DFT results

Task: estimate the PBEsol on HSE06 geometries result for C on Al's site next to interstitial H in α-Al2O3 (R-3c) (charge +1, spin 1/2, about C1 symmetry, nucleus: Al with 6 O at 1.76 to 2.17 Å, 3.14 Å from the atom with the most spin) (remark: this charge is never the stable one; the isotropic part lacks core polarization).
Answer: isotropic ²⁷Al hyperfine coupling a 19.2 MHz and axial ²⁷Al hyperfine coupling b (A∥ = a + 2b) 1.57 MHz

Task: estimate the PBEsol on HSE06 geometries result for As on N's site in wurtzite AlN (P63mc) (charge +1, spin 1/2, about C3v symmetry, nucleus: Al with 3 N at 1.85 to 1.88 Å and 1 As at 2.27 Å, 2.27 Å from the atom with the most spin, mean of 3 alike) (remark: the isotropic part lacks core polarization).
Answer: isotropic ²⁷Al hyperfine coupling a -7.86 MHz and axial ²⁷Al hyperfine coupling b (A∥ = a + 2b) 1.63 MHz